Computed values

* zinc sulfide (ZnS), Br_i diffusion, zinc-blende, -1 charge state: CCSD(T) embedded in RPA+ (remark: this method missed its lab check) migration energy for three-dimensional diffusion 0.37 eV